Compound, Space group, Theory, Result, observed
wadsleyite (Mg2SiO4), Imma, DFT (r2SCAN), ρ_calc 3.47 g/cm^3; energy above the convex hull of competing phases 38 meV/atom; cohesive energy E_c 5.82 eV/atom, "density 3473 kg/m³ (wadsleyite (β spinel), 290 K, high-pressure phase, value at zero pressure)"
monoclinic Mn2Fe6GeAs7, Pm, DFT (r2SCAN), ρ_calc 7.39 g/cm^3; energy above the convex hull of competing phases 70 meV/atom; density of states at the Fermi level 0.42 per eV per atom, -
monoclinic FeInV2O8, C2/m, r2SCAN+U, ρ_calc 4.26 g/cm^3; energy above the convex hull of competing phases 28 meV/atom, -
HfO2, Pbcn, DFT (r2SCAN), ρ_calc 9.51 g/cm^3; energy above the convex hull of competing phases 27 meV/atom; cohesive energy E_c 7.79 eV/atom, "HfO2 (phase not stated): cohesive energy 7.98 eV per atom (atomization enthalpy at 298 K, from measured heats, thermochemical cycle); HfO2 (tetragonal, P42/nmc): density 10 g/cm³"
triclinic Nb7V8SiO32, P1, r2SCAN+U, ρ_calc 5.26 g/cm^3; energy above the convex hull of competing phases 60 meV/atom, -
tetragonal Ti3Re2AuHg, P4/mmm, DFT (r2SCAN), ρ_calc 13.29 g/cm^3; energy above the convex hull of competing phases 61 meV/atom; cohesive energy E_c 5.09 eV/atom; density of states at the Fermi level 0.44 per eV per atom, -
monoclinic LiLa3SnTe3, P21/m, r2SCAN+rVV10, ρ_calc 5.76 g/cm^3; energy above the convex hull of competing phases 46 meV/atom; cohesive energy E_c 4.66 eV/atom; density of states at the Fermi level 0.05 per eV per atom, -
monoclinic Co3Rh2Pd4, C2/m, DFT (r2SCAN), ρ_calc 10.90 g/cm^3; energy above the convex hull of competing phases 68 meV/atom; cohesive energy E_c 4.56 eV/atom; density of states at the Fermi level 0.69 per eV per atom, -
hexagonal NaBeP, P63/mmc, r2SCAN+rVV10, ρ_calc 2.07 g/cm^3; energy above the convex hull of competing phases -114 meV/atom; cohesive energy E_c 3.45 eV/atom, -
Ca2PaN3, C2/c, DFT (r2SCAN), ρ_calc 6.36 g/cm^3; energy above the convex hull of competing phases -117 meV/atom; cohesive energy E_c 5.83 eV/atom, -
rhombohedral Li6Sr2HgO6, R-3, DFT (PBEsol), ρ_calc 5.00 g/cm^3; energy above the convex hull of competing phases 79 meV/atom, -
PaTaO4F2, Pnma, r2SCAN+rVV10, ρ_calc 6.14 g/cm^3; cohesive energy E_c 7.11 eV/atom, -
monoclinic TiWTe4, P21/m, r2SCAN+rVV10, ρ_calc 7.53 g/cm^3; cohesive energy E_c 4.30 eV/atom; density of states at the Fermi level 0.303 per eV per atom, -
In2O3, Pbca, r2SCAN+rVV10, ρ_calc 7.42 g/cm^3; energy above the convex hull of competing phases 24 meV/atom; cohesive energy E_c 4.65 eV/atom, "In2O3 (D5_3, Ia-3): density 7.179 g/cm³; In2O3 (cubic, Ia-3): cohesive energy 2152 kJ/mol (atomization energy at 0 K)"
Ba3Sc10Ru8, P4/mmm, DFT (r2SCAN), ρ_calc 5.12 g/cm^3; energy above the convex hull of competing phases 55 meV/atom; cohesive energy E_c 5.04 eV/atom; density of states at the Fermi level 0.67 per eV per atom, -
tetragonal CdIn2GeN4, I-42m, DFT (r2SCAN), ρ_calc 6.83 g/cm^3; energy above the convex hull of competing phases 16 meV/atom; cohesive energy E_c 3.70 eV/atom, -
tetragonal Ni2RhCu, P4/mmm, DFT (r2SCAN), ρ_calc 10.07 g/cm^3; energy above the convex hull of competing phases 41 meV/atom; cohesive energy E_c 4.62 eV/atom; density of states at the Fermi level 0.62 per eV per atom, -
orthorhombic Cs15NaCa16I16Br32, Fmm2, r2SCAN0, ρ_calc 3.83 g/cm^3; energy above the convex hull of competing phases 14 meV/atom, -
tetragonal IrO, P42/mmc, DFT (r2SCAN), ρ_calc 15.07 g/cm^3; cohesive energy E_c 5.28 eV/atom; density of states at the Fermi level 0.393 per eV per atom, -
triclinic Cs8Zr4Ti12O35Te, P1, DFT (r2SCAN), ρ_calc 4.07 g/cm^3; energy above the convex hull of competing phases 49 meV/atom; cohesive energy E_c 6.19 eV/atom, -
rhombohedral Ni3InSnS2, R-3m, DFT (r2SCAN), ρ_calc 6.93 g/cm^3; energy above the convex hull of competing phases 26 meV/atom; cohesive energy E_c 4.07 eV/atom; density of states at the Fermi level 0.61 per eV per atom, -
RbF, Pm-3m, r2SCAN+rVV10, ρ_calc 4.64 g/cm^3; energy above the convex hull of competing phases 30 meV/atom; cohesive energy E_c 3.74 eV/atom, "RbF (Fm-3m): cohesive energy 717 kJ/mol, or 3.72 eV per atom (heats of formation); RbF (NaCl structure, Fm-3m): density 3.8665 g/cm³"
tetragonal Sc2NbN3, I4/mmm, LAK, ρ_calc 5.52 g/cm^3; density of states at the Fermi level 0.28 per eV per atom, -
orthorhombic K16Cd8OTe15, Pmn21, r2SCAN+rVV10, ρ_calc 3.94 g/cm^3; energy above the convex hull of competing phases 25 meV/atom; cohesive energy E_c 2.68 eV/atom, -
L12 Fe3Ga, Pm-3m, DFT (r2SCAN), ρ_calc 8.16 g/cm^3; energy above the convex hull of competing phases -26 meV/atom; cohesive energy E_c 4.33 eV/atom; density of states at the Fermi level 0.39 per eV per atom, -
monoclinic Hf5Ti4N10, P2/m, DFT (r2SCAN), ρ_calc 9.52 g/cm^3; energy above the convex hull of competing phases 38 meV/atom; cohesive energy E_c 7.06 eV/atom; density of states at the Fermi level 0.31 per eV per atom, -
monoclinic Al24SnGe4TcO48, C2, DFT (r2SCAN), ρ_calc 4.06 g/cm^3; energy above the convex hull of competing phases 26 meV/atom; cohesive energy E_c 6.11 eV/atom, -
monoclinic Bi4Cu8O4S7, P2/m, r2SCAN+rVV10, ρ_calc 7.37 g/cm^3; energy above the convex hull of competing phases 49 meV/atom; cohesive energy E_c 3.91 eV/atom; density of states at the Fermi level 0.16 per eV per atom, -
monoclinic Sb5Se5S2, C2/m, r2SCAN+rVV10, ρ_calc 5.47 g/cm^3; energy above the convex hull of competing phases 87 meV/atom; cohesive energy E_c 3.01 eV/atom; density of states at the Fermi level 0.19 per eV per atom, -
tetragonal TaW4GeB2, I4/mcm, DFT (r2SCAN), ρ_calc 16.01 g/cm^3; energy above the convex hull of competing phases 96 meV/atom; cohesive energy E_c 7.24 eV/atom; density of states at the Fermi level 0.47 per eV per atom, -
Bi2ZnO4, P42/mbc, DFT (r2SCAN), ρ_calc 8.03 g/cm^3; energy above the convex hull of competing phases 49 meV/atom; cohesive energy E_c 3.82 eV/atom, -
monoclinic Li5Be2Mo8Si12B2N32, C2/m, r2SCAN+rVV10, ρ_calc 4.68 g/cm^3; cohesive energy E_c 5.84 eV/atom; density of states at the Fermi level 0.039 per eV per atom, -